{"compound": "SiC", "space_group": "P63mc", "system": "interstitial H at the triple Shockley stacking fault (5,3) on (0001), 4H stacking, Zhdanov indices ordered towards the Si face, total charge +1 e", "method": "r2SCAN (VASP)", "remark": "a relaxation didn't converge", "H Bader charge (lowest site near the fault's middle) [e]": 0.1, "nearest-neighbour H-C distance at the most stable site near the middle of the fault [Å]": 1.114}
{"compound": "bare anatase TiO2(101)", "system": "surface Ti atom (bonded to 5 O, and to N of the adsorbate; 0.7 Å below the adsorbate-free surface's top heavy atom) beside intact adsorbed HNMe2, coverage 0.86 per nm²", "method": "HSE06 ΔSCF on r2SCAN+rVV10 geometries", "remark": "its calibration, in a metal, may not carry over; less sure for a transition metal in a compound", "Ti 2p3/2 core-level binding energy (CLBE, from the surface's pre-adsorption vacuum level, aligned to one measured peak) [eV]": 463.59}
{"compound": "Ga2O3 (amorphous)", "system": "one N2 molecule, at one cell's bottleneck, in a ring of 6 Ga and 6 O atoms, centred 1.16 Å from the nearest atom of the undisturbed glass, closest contact N to O 2.31 Å", "method": "PBE0-D3(BJ) on r2SCAN+rVV10 geometries", "remark": "not checked against measurements; a learned potential made the glass; bonds of the glass change; for the intact gas, which may also react with the glass; a lower path may be missing", "permeation energy barrier ΔE_perm (top of the easiest pathway through the glass, with the free gas as zero) [eV]": 4.95, "diffusion barrier (highest point on the lowest-barrier path through the glass, relative to the lowest-energy site) [eV]": 3.88}
{"compound": "2H-MoS2 (P63/mmc) with Hf on 4.17% of the Mo sites (7.7×10²⁰ cm⁻³)", "system": "bulk layered crystal, periodic array of neutral dopants, at the undoped r2SCAN+rVV10 lattice", "method": "r2SCAN+rVV10", "remark": "not checked against measurements", "mean stress-free linear lattice strain [%]": 0.090, "c-axis strain ε_c for an unconstrained cell [%]": -1.015, "linear strain transverse to c on releasing the cell constraint [%]": 0.642, "dopant lattice expansion coefficient β = (Δa/a)/N [Å3]": 1.17, "calculated lattice-strain component of ΔE_g upon doping [eV]": -0.066}
{"compound": "slab of hexagonal wurtzite Al0.75Y0.25N(0001) in contact on both sides with the Zr-terminated surface of short-circuited ZrB2(0001) electrodes", "system": "ZrB2 of AlB2 structure type constrained to the film's in-plane cell, ordered alloy 8 cationic layers thick with minority cations along zigzag chains, one domain, sharp interfaces", "method": "r2SCAN+rVV10", "remark": "the same calculation in HSE06 missed its lab check; the electrode is strained by up to 5.6%; carriers spilled into the film in r2SCAN+rVV10, so barriers and fields reflect a pinned band edge, not the interface", "electron Schottky barrier height with polarization pointing away from the interface [eV]": -0.73, "electron barrier height for polarization directed toward the interface [eV]": 1.54, "φ_Bp at the interface where P points from the electrode into the film [eV]": 4.01, "hole Schottky barrier height with polarization pointing toward the interface [eV]": 1.73}
{"compound": "interstitial O near the interface of SiO2 on the polar faces of 4H-SiC", "system": "0.7 Å into the amorphous SiO2 from interface 1, the Si face, (0001), of 4H-SiC against SiO2, bonded to 1 C + 1 Si at charge +2, bonded to 1 Si at charge -2", "method": "HSE06", "remark": "one site in one model; shallow levels aren't counted", "q(E_F = E_VBM), 4H-SiC [e]": 2, "stable charge state at the CBM of 4H-SiC [e]": 0.00}
{"compound": "Co", "space_group": "P63/mmc", "system": "randomly placed interstitial B atoms, 3.1 per 100 lattice sites, begun with parallel moments", "method": "r2SCAN on PBEsol geometries", "remark": "this functional tends to overestimate metals' moments", "Fermi-level DOS per atom [states/(eV atom)]": 0.75}
{"compound": "P21/c Hf0.75Zr0.25O2 with 6.25% of the cations replaced by Ba, charge-balanced by O vacancies at 3.12% site concentration", "system": "0 GPa, Hf23Zr7Ba2O62 quasirandom supercell, single configuration", "method": "r2SCAN+rVV10", "mean static dielectric constant at fixed strain": 18.3, "ε_min^S (static, smallest principal value)": 15.3, "median principal value of the static relative permittivity tensor, constant strain": 19.7, "greatest principal value of the static relative permittivity tensor at zero strain change": 19.9}
{"compound": "diamond-cubic Ge", "space_group": "Fd-3m", "system": "Au on Ge's site, at the measured lattice, charge -2, spin 1/2, about Cs symmetry, nucleus: Ge with 4 Ge at 2.45 to 2.46 Å, 4.05 Å from the atom with the most spin, mean of 2 alike", "method": "r2SCAN on HSE06 geometries", "remark": "sensitive to the k-mesh", "spin density integrated over the atom's Voronoi cell [electrons]": 0.032}
{"compound": "isolated Ir adatom on F-covered Si(111) (F bound 1:1 to the top-layer Si atoms)", "method": "transition-state theory on PBEsol with r2SCAN+rVV10's prefactor", "remark": "the same calculation in r2SCAN+rVV10 missed its lab check on barriers; it lies within the top layers, so is no ordinary adatom; the saddle lies beneath the surface; an idealized termination", "adatom hop rate per path along the easy diffusion direction at 25 °C [s⁻¹]": 6.8e+06, "adatom hop rate per path along the easy diffusion direction at 100 °C [s⁻¹]": 8.9e+07, "adatom hop rate per path along the easy diffusion direction at 250 °C [s⁻¹]": 1.7e+09, "adatom hop rate per path along the easy diffusion direction at 400 °C [s⁻¹]": 8.4e+09}
{"compound": "GaN", "system": "Mg_{Ga}-Li_{Ga}, defect charge -1, near-Cs geometry, strictly C1", "method": "r²SCAN", "average Li–N bond length over 2 bonds to the defect Li [Å]": 1.979, "net integrated spin magnetization [Bohr magnetons]": 2}
{"compound": "near-interface N_O with added H in a-SiO2/a-InGaZnO4 (model 2)", "system": "1.5 Å deep in a-InGaZnO4, measured from interface 1", "method": "r²SCAN", "remark": "one site in one model; the glass itself may hold the carrier; the passivant doesn't stay bonded at the defect; includes a wider rearrangement of the stack; an unsure charge correction; the same calculation in HSE06 missed its lab check", "trap energy E_T − E_V for the +5/0 transition, with respect to the a-InGaZnO4 valence band [eV]": 0.68}
{"compound": "the reaction RhCp(CO)2* → Rh(cyclo[CCHCHCHCH])(CO)2* + H* on Rh(211) precovered with 7.3 CO per nm²", "system": "1.78 nm² cell", "method": "optB88-vdW//rev-vdW-DF2", "remark": "the same calculation in rev-vdW-DF2 missed its lab check on clean surfaces' barriers; the barrier may be too high, as the path starts above the reactants' lowest state; the clean surface was searched harder than the layer", "difference in gas-referenced transition-state energy between the covered and clean surfaces (covered − clean) [eV]": 1.78}
{"compound": "gas-phase oxidative addition Rh(MeCp) + SiHCl3 → RhH(SiCl3)(MeCp)", "method": "ωB97X-D3(BJ)", "remark": "an atom bridges the metal and another atom in the product", "Hirshfeld charge on Rh in the product [e]": 0.19}
{"compound": "V_O–2H complex near the a-SiO2/β-Ga2O3(-201) interface", "system": "β-Ga2O3, d = 1.0 Å from interface 1", "method": "HISS", "remark": "one site in one model; a metastable level in HSE06; the passivant doesn't stay bonded at the defect; the defect moves or rebonds away from this site; a nearby site is lower; a lower state of another sort isn't counted; includes a wider rearrangement of the stack; its depth differs with its charge; the same calculation in HSE06 missed its lab check", "(+4/+3) charge transition level above the VBM of β-Ga2O3 [eV]": 2.99}
{"compound": "monoclinic HfO2", "space_group": "P21/c", "system": "Nb_{Hf} center, charge 0, spin 1/2, about C1 symmetry, nucleus: Hf with 7 O at 2.04 to 2.24 Å, 3.41 Å from the atom with the most spin", "method": "PBEsol on HSE06 geometries", "remark": "hardly checked against measurements for such a metal; the isotropic part lacks core polarization", "isotropic hyperfine coupling constant of ¹⁷⁷Hf [MHz]": 25.2, "dipolar ¹⁷⁷Hf hyperfine coupling constant T (A∥ = a_iso + 2T) [MHz]": 0.52}